Calculated properties

1. 4H-carborundum, 4H, Si(k) site: DFT (r2SCAN) d_Si–C (4 nearest C) 1.88 angstrom, radial force constant kr between Si and each of its 4 nearest C neighbours 10.2 eV/Å²